First-principles data

Mn3Pd7 (Cmmm) by r2SCAN+rVV10 → hyperbolic window width ΔE 0.00 eV, C* value in CIELAB colour space 1, CIE 1976 lightness (L*) 81, a* -1, CIELAB yellow-blue coordinate b* 0.0, smallest eigenvalue of the plasma frequency tensor 3.58 eV
GaMnCuS3 (110) surface (No. 122) by r2SCAN meta-GGA → surface formation energy 0.6 J/m²
MoNb (No. 221) by r2SCAN meta-GGA → theoretical band-gap energy 0.0 eV
MgSb (103) surface (No. 129) by r2SCAN meta-GGA → surface formation energy 0.3 J/m²